Simulation summary

| crystal | symmetry | functional | result |
|---|---|---|---|
| CdSnZn₂Te₄ | I-4 | r2SCAN | volume 34.1 Å³/atom |
| Mg₂STe | I-42d | PET-MAD-S 1.6 (machine-learned potential) | enthalpy of formation -1.35 eV atom⁻¹ |